Simulation summary

Q: What does DFT (PBE) give for InGa3N4 [P3m1] (-0.8% uniaxial strain along [0001])?
A: The lattice constant a is 3.311 Å, the length of lattice vector c is 21.50 Å, the mass density is 6.185 g/cc, the mean NN distance is 1.979 Å, the shortest bond length from Ga to its first coordination sphere is 1.938 Å and the maximum first-shell bond length around gallium is 2.007 Å.

Q: What does DFT (PBE) give for GeSc2SeTe3 [Imm2]?
A: The lattice constant a is 5.812 Å, the unit-cell parameter b is 5.890 Å, the length of lattice vector c is 11.50 Å, the mass density is 5.267 g/cc, the mean NN distance is 2.783 Å and the shortest bond length from Se to its first coordination sphere is 2.582 Å.

Q: What does DFT (PBEsol) give for Ta6NbC7 [R-3m] (biaxially strained by +1% in the (0001) plane)?
A: The lattice constant a is 3.174 Å, the length of lattice vector c is 53.49 Å, the mass density is 13.48 g/cc, the mean NN distance is 2.229 Å, the shortest bond length from Ta to its first coordination sphere is 2.221 Å and the maximum first-shell bond length around tantalum is 2.235 Å.

Q: What does DFT (PBEsol) give for Ag4PdNiSn2 [Pm] (biaxially strained by -1% in the (001) plane)?
A: The lattice constant a is 4.991 Å, the unit-cell parameter b is 4.538 Å, the length of lattice vector c is 5.842 Å, the mass density is 10.47 g/cc, the mean NN distance is 2.768 Å and the shortest bond length from Sn to its first coordination sphere is 2.745 Å.